the CsAsH2 (010) surface (space group Cm) (11.9 Å thick) was studied in SCAN+rVV10, where its electron affinity equals 1.51 eV.